Within WC, Na2Zn2CSe (space group P4mm, no. 99) is found to have a directionally averaged hole effective mass (harmonic mean) of 0.763 m₀. Within PBEsol, BaSrTi2O6 (space group Pm, no. 6) (remark: doubtful) is found to have a directionally averaged hole effective mass (harmonic mean) of 1.154 m₀. Within PBE+D3(BJ), BiAsN2F2 (space group C2/c, no. 15) (+4.5% shear deformation between [001] and [010]) (remark: doubtful: the k-points may have missed a band edge, or a crossing of bands) is found to have a directionally averaged hole effective mass (harmonic mean) of 0.693 m₀. Within r2SCAN, SnCuSi2O6 (space group C2/c) is found to have a directionally averaged hole effective mass (harmonic mean) of 1.503 m₀ and a largest local spin magnetic moment μ_spin of 0.687 Bohr magnetons.